First-principles data

Task: estimate the rev-vdW-DF2 result for CH₃NHCCH₂ adsorbed on the Ru (0001) facet (remark: this method missed its lab check).
Answer: formation energy E_f with respect to gaseous CH₄, NH₃ and H₂ 1.80 eV

Q: What does transition-state theory on r2SCAN+rVV10 give for the reaction PH2* + H* → PH* + H2(g) (elimination from an adsorbed fragment; the group's H leaves with the other site's H, and its P atom bonds to that site) at neighbouring atoms of two dimers in one row (Si-PH2 and Si-H) on H/Si(001)-(2×1), H-covered everywhere but the reaction site (2.36 nm² slab cell) (remark: not checked against measurements)?
A: The log10 of k in 1/s for the activated step at a temperature of 400 °C is -2.3, the log10 of k in 1/s for the activated step at a temperature of 600 °C is 1.8, the log10 of k in 1/s for the activated step at a temperature of 800 °C is 4.3 and the log10 of k in 1/s for the activated step at a temperature of 1000 °C is 6.1.

Q: What does r2SCAN+rVV10 give for yttrium-doped wurtzite GaN (41.7% of cation sites) (fully relaxed, single Ga₂₈Y₂₀N₄₈ SQS, single domain) (remark: not checked against measurements)?
A: The elastic tensor component C11 is 213 GPa, the elastic tensor component C12 is 122 GPa, the elastic tensor component C13 is 118 GPa, the elastic tensor component C33 is 185 GPa and the elastic tensor component C44 is 57 GPa.

Task: estimate the PBEsol (partly with r2SCAN force constants) + T-matrix and Boltzmann transport result for C_Al in zinc-blende aluminum arsenide (+1 charge state, excluding phonon scattering by free carriers) (remark: the same calculation in r2SCAN missed its lab check on dopants that give free carriers; the defect's scattering is probably a little low).
Answer: phonon thermal conductivity at room temperature and a defect density of 1 × 10¹⁷ cm⁻³ 70.4 W/m·K, lattice thermal conductivity (LTC) with 1 × 10^18 defects/cm^3 at room temperature 69.6 W/m·K, lattice thermal conductivity at room temperature for a defect concentration of 1 × 10¹⁹ cm⁻³ 62.5 W/m·K, lattice thermal conductivity (LTC) with 1 × 10^20 defects/cm^3 at room temperature 39.4 W/m·K and κ_L at room temperature with 1 × 10²¹ defects/cm³ 17.9 W/m·K

Task: estimate the r2SCAN-D4//PBE0-D3(BJ) result for the gas-phase reaction TiCp2HMe → TiCp2 + CH4 (remark: not checked against measurements; the products need a change of spin).
Answer: enthalpy of activation at 298 K (one step) 66.0 kJ/mol

Q: What does RPBE give for Au-Al divacancy in AuAl (P2₁/m) (angle between the a and c axes of 92°) (remark: not checked against measurements)?
A: The binding energy (Al vacancy and Au vacancy, positive means attraction) is 0.16 eV.

Task: estimate the DFT-HSE06 result for PtPb (P6₃/mmc) (remark: not checked against measurements).
Answer: ρ₀λ product along a (constant mean free path approximation) 8.57 ×10⁻¹⁶ Ω m², ρ₀λ product along c (constant mean free path approximation) 18.7 ×10⁻¹⁶ Ω m² and orientation-averaged ρ₀λ figure of merit in the constant-mean-free-path approximation 10.5 ×10⁻¹⁶ Ω m²

Q: What does HSE06 ΔSCF on r2SCAN geometries give for the (Hᵢ–F_O) defect complex in Si₂N₂O (disilicon dinitride oxide) (Cmc2₁) (charge -2, atom: Si with 1 H at 1.56 Å, 1 F at 1.75 Å, 3 N at 1.90 to 1.97 Å and 1 Si at 2.36 Å, 1.0 Å from the defect) (remark: such values missed their lab check; the frozen core may make Si's shifts 10 to 20% too large)?
A: The ΔBE(Si 2p) vs. defect-free bulk is -2.61 eV.

Q: What does LAK on r2SCAN geometries give for an In atom (bonded to 5 O at 2.06 to 2.28 Å) in amorphous In-Ga-Zn-O (In:Ga:Zn = 4:2:3) (pristine structure from quench run 3) (remark: such values missed their lab check, which had only other elements; a learned potential made the glass)?
A: The C_Q(¹¹⁵In) is 318 MHz.

Q: What does DFT-r2SCAN give for Sc_C in 4H-silicon carbide (P6₃mc) (4H phase, off-center Sc_C(h) in the +1 charge state, akin to a vacancy-interstitial complex)?
A: The distance r(Sc–C) to the 2 nearest C atoms adjacent to Sc or to its site before relaxation is 2.19 Å, the Sc–C stretching force constant for the 2 nearest C atoms among the neighbors of Sc and of its initial site is 7.9 eV/Å², the shortest Sc–Si distance among the neighbors of Sc and of its initial site is 2.24 Å, the Sc–Si bond-stretching force constant (closest Si atom among the neighbours of Sc and of its original site) is 16.8 eV/Å², the scandium–silicon separation (2nd–3rd closest Si atoms neighbouring Sc or its initial position) is 2.36 Å and the longitudinal force constant between Sc and each of the 2nd to 3rd nearest Si atoms neighboring it or its starting site is 12.8 eV/Å².

Task: estimate the HSE06 at r2SCAN's lattice result for the (C_O–C_O) defect complex in monoclinic zirconium dioxide (C1-symmetry pair on oxygen sites with coordination numbers 4 and 3, Q = -2 e).
Answer: length of the defect's C-C bond 1.516 Å

Q: What does r2SCAN on r2SCAN+rVV10 geometries give for one CH4 molecule in Si₃₂P₄O₇₄ supercell representing PSG with Si/P = 8 (at the bottleneck of one simulation cell, centered 2.82 Å from the nearest atom of the unperturbed glass, shortest guest–host contact H···O 2.44 Å) (remark: not checked against measurements; the glass is a bond-switching model; bonds of the glass change; the gas only turns or shifts at the saddle; counted from a lower form of the glass; one of the path's saddles is unconfirmed, so the barrier may be too low)?
A: The activation energy for permeation, from the gas phase to the top of the easiest path through the glass is 1.55 eV and the diffusion barrier (highest point on the lowest-barrier path through the glass, relative to the lowest-energy site) is 1.59 eV.